[r²SCAN ΔSCF] β-Si3N4, O–O complex (O_{i}–O_{i}), charge -2, on the N site with 3 Si at 1.73 to 1.74 Å, atom: N with 1 N at 1.45 Å and 2 Si at 1.67 to 1.90 Å, part of the defect (remark: such values missed their lab check): N 1s binding energy minus its site-averaged value in the defect-free lattice = -1.32 eV, initial-state term of ΔEB(N 1s) (reference: mean over N sites in the perfect lattice) = -1.27 eV, final-state term of the N 1s CLS (referenced to the mean of all N sites in the defect-free bulk) = -0.05 eV
[PBEsol ΔSCF on r²SCAN geometries] wurtzite GaN (P63mc), F on N's site next to Ge on Ga's site, charge +1, atom: N with 3 Ga at 1.94 to 1.97 Å and 1 Ge at 1.98 Å, 2.0 Å from the defect (remark: such values missed their lab check): change in nitrogen 1s binding energy from its perfect-crystal value = 0.35 eV
[PBEsol ΔSCF on r²SCAN+rVV10 geometries] (-111)-oriented monoclinic HfO2 after surface hydroxylation (2.3 × 10¹⁴ terminal and 2.3 × 10¹⁴ bridging OH groups/cm²), N atom (bonded to 2 C and Hf, and to Hf of the surface; one of 2 alike) of intact adsorbed Hf(NMe2)4, surface concentration Γ = 0.76 nm⁻² (remark: not checked against measurements; at best metastable, as a reacted form is lower): N 1s XPS chemical shift vs. N bonded to 2 C and one Hf in gaseous tetrakis(dimethylamido)hafnium = -0.20 eV
[PBEsol ΔSCF on r²SCAN+rVV10 geometries] adsorbate-free Ru(0001), N atom (bonded to 2 C, and to Ru of the surface) of intact adsorbed imidazole, surface concentration Γ = 0.99 nm⁻² (remark: not checked against measurements): core-level N 1s binding-energy shift (relative to N bonded to 2 C in gaseous imidazole, after adding the adsorbate-free surface's work function) = -1.01 eV